Compound & Symmetry & System & Functional & Volume [Å³ per atom] \\
\hline
tantalum arsenide & Pnma, no. 62 & - & r²SCAN & 17.8 \\
Sr$_6$Sn$_2$O & P-3m1, no. 164 & - & PBEsol & 30.9 \\
Ni$_2$BC & Amm2, no. 38 & 1 + 1 superlattice & r²SCAN & 8.0 \\
YSiGe & P6/mmm, no. 191 & 1 + 1 superlattice & LDA & 19.3 \\
Pd6SnPb & Fm-3m & 1 + 1 superlattice & PBEsol & 16.1 \\
LaZnAlGaGe & P4mm, no. 99 & 2 + 2 superlattice & PET-OMat-S (machine-learned potential) & 20.4 \\
Ca$_2$ZrPbO$_6$ & C2/m, no. 12 & - & HSE06 & 13.4 \\
PdPtSi & P4/mmm & 2 + 2 superlattice & WC & 15.4 \\
ordered Ta$_{0.5}$Nb$_{1.5}$CoNi & I4mm, no. 107 & 1 + 1 superlattice & HISS & 14.1 \\
Ni$_3$Au & C2/m, no. 12 & - & MACE-MPA-0 (machine-learned potential) & 12.8 \\
Cu$_2$ScAlO$_4$ & R-3m, no. 166 & 1 + 1 superlattice & rigid-ion Morse (force field) & 11.3 \\
AgLaPt2Al2 & P-3m1 & - & SevenNet-l3i5 (machine-learned potential) & 19.8 \\
ordered YSi$_{1.5}$Ge$_{1.5}$ & C2/m, no. 12 & 2 + 2 superlattice & N12 & 18.4 \\
marcasite-type ruthenium dinitride & - & - & LDA & 8.6 \\
Y$_4$AgAuMg$_2$ & P4/nmm, no. 129 & 2 + 2 superlattice & r²SCAN & 25.1 \\
Nb2Ir3Ru3 & P-3m1 & 2 + 2 superlattice & r²SCAN & 14.7 \\